First-principles data

La<sub>4</sub>Rh<sub>3</sub>/β-Ga<sub>2</sub>O<sub>3</sub>(001) interface
functional: r2SCAN with HSE06 band edges
remark: this method failed its lab check
electron injection barrier: 0.11 eV
hole injection barrier: 4.08 eV

H in an interstitial site at the interface between NiSi(212) and the Si(001) substrate, 2D concentration of 1.69×10¹⁴ atoms per cm²
functional: r2SCAN
remark: a nearly equal site gives another shift; an idealized interface; this method failed its lab check
change in n-type Schottky barrier height (doped − undoped): 0.03 eV

AlAs<sub>0.1875</sub>Sb<sub>0.8125</sub>/GaSb heterojunction, (001) orientation, at the in-plane lattice constant of InAs
functional: HSE06+SOC
E<sub>c</sub>(GaSb) - E<sub>c</sub>(AlAs<sub>0.1875</sub>Sb<sub>0.8125</sub>): -0.299 eV
E<sub>v</sub>(AlAs<sub>0.1875</sub>Sb<sub>0.8125</sub>) - E<sub>v</sub>(GaSb): -0.563 eV
calculated bandgap of AlAs<sub>0.1875</sub>Sb<sub>0.8125</sub>: 1.472 eV
calculated bandgap of GaSb: 0.610 eV

Hf(0001) bonded to rock salt-structured KCl(001)
functional: r2SCAN+rVV10
metal–substrate distance: 2.97 Å

Al in place of Si at the interface of ZrSi2(010) on Si(001), 1.69×10¹⁴ per cm²
functional: HSE06
remark: an idealized interface; the same calculation in r2SCAN failed its lab check
change in n-type Schottky barrier height (doped − undoped): 0.04 eV

Ag(111) on ScAl<sub>3</sub>N<sub>4</sub>(010) [wurtzite (11-20)]
functional: r2SCAN+rVV10 with HSE06 band edges
remark: this method failed a lab check: a barrier's change between two metals on one substrate
electron injection barrier: 2.59 eV
hole injection barrier: 2.45 eV

Ba3Ti on amorphous HfSiO4
functional: r2SCAN with HSE06 band edges
remark: a learned potential made the glass; doubtful
hole injection barrier: 5.204 eV

SrSn(111) on SrAl<sub>4</sub>O<sub>7</sub>(110)
functional: r2SCAN+rVV10 with HSE06 band edges
remark: this method failed a lab check: a barrier's change between two metals on one substrate
electron injection barrier: 1.39 eV
hole injection barrier: 4.20 eV

Pt(110) with a cubic La<sub>2</sub>O<sub>3</sub>(110) overlayer
functional: r2SCAN+rVV10
remark: this method missed its lab check
out-of-plane static dielectric constant of the film material (bulk value): 16.6
bulk ε<sub>∞</sub>,zz of the film material (z along the film normal): 4.03

Mg in place of Ge or Si at the interface of Ge on Si0.25Ge0.75(001), 0.79×10¹⁴ per cm²
functional: r2SCAN
remark: the alloy is an ordered stand-in
interfacial segregation energy relative to bulk Si<sub>0.25</sub>Ge<sub>0.75</sub>: -0.25 eV
interfacial segregation energy (Ge bulk reference): 0.05 eV

Ta<sub>2</sub>C(0001) on BPO<sub>4</sub>(100)
functional: r2SCAN+rVV10 with HSE06 band edges
remark: this method failed a lab check: a barrier's change between two metals on one substrate
electron injection barrier: 4.05 eV
hole injection barrier: 5.58 eV

F-43m BeSe(110) on I-42d CuGaS2(110), fit 2
functional: r2SCAN+rVV10
remark: this method missed its lab check
E<sub>v</sub>(BeSe) - E<sub>v</sub>(CuGaS<sub>2</sub>): -0.85 eV
E<sub>c</sub>(BeSe) - E<sub>c</sub>(CuGaS<sub>2</sub>): 0.80 eV